Computed values

* orthorhombic H2Mg (Pbca, orthorhombic): r²SCAN mean atoms-in-molecules (AIM) charge on Mg 1.70 e, mean atoms-in-molecules (AIM) charge on H -0.85 e